When substitutional silver on the gold site in Fr₄AuBr₃ (No. 65) (substituted fraction x = 1/4) is calculated with HSE06, the ΔE_sub is 0.79 eV.
When substitutional magnesium on the titanium site in TiGa₆ (No. 194) (substituted fraction x = 1/6) is calculated with PBEsol (remark: doubtful), the ΔE_sub is 1.91 eV.